[GGA-PBEsol] HfNiRu2Si4 in Pm, -0.5% uniaxial strain along [001]: volume = 14.1 Å³ per atom
[GGA-PBE] GeSi3O8 in P-4m2: theoretical smallest direct gap = 4.646 eV
[GGA-PBE] Ni2O6RuSc in R3, on the lattice of ScRuFe2O6 (remark: doubtful: the result may have an error that comes from the set-up or the analysis): mean distance from the Ni site to its first shell of neighbours = 2.051 Å
[SevenNet-l3i5 (machine-learned potential)] AuCu2Sn in P-6m2: energy of formation = 0.08 eV per atom
[PBE+D3(BJ)] Bi2Se3, 2D sheet: theoretical band gap = 0.94 eV
[GGA-PBEsol] W2HfSnTe8 in C2/m: mean distance from the Te site to its 3 nearest neighbours = 2.818 Å
[PBE+D3] ordered Mg0.75Zn0.25O in Pm-3m, -0.5% uniaxial strain along [110]: energy relative to the unstrained cell = 0.212 meV/atom, uniaxial stress, positive in tension = -1.388 GPa
[PET-MAD-S 1.6 (machine-learned potential)] C2GeTi in P63mc: lowest optical phonon at the zone centre (negative if imaginary) = 93.22 cm⁻¹
[rigid-ion Morse (force field)] hexagonal delafossite CuO2Sc, +1.2% biaxial strain in the (10-10) plane: energy relative to the unstrained cell = 4.411 meV/atom, mean in-plane stress, positive in tension = 4.506 GPa
[r2SCAN+rVV10] InO4ScZn in R3m (remark: without LO-TO splitting): top optical phonon = 640 cm⁻¹
[LDA] Br2ClCsPb in P4/mmm, +2% biaxial strain in the (110) plane, other dimensions held (remark: without LO-TO splitting): top optical phonon = 113 cm⁻¹
[HSE06] Se2Sn, 2D sheet, on the lattice of SnS2: theoretical band gap = 1.24 eV
[PBE+D3(BJ)] Nb3S4Se4Ta in P3m1, +3.6% biaxial strain in the (0001) plane: strain normal to the (0001) plane = -1.921 %
[r²SCAN] ordered Ge0.5Si0.5O2 in P2, -1.5% uniaxial strain along [001], other dimensions held (remark: doubtful): hole mass (harmonic mean over directions) = 4.558 m_e
[TPSS] ordered W0.5Mo0.5S2, 2D sheet, +1% uniaxial strain in its plane, at right angles to a shortest lattice vector: ionization potential = 5.87 eV
[GGA-PBEsol] Ge5Se7Sn2 in C2/m: shortest distance from Ge to its first shell of neighbours = 2.697 Å, longest distance from Ge to its first shell of neighbours = 2.944 Å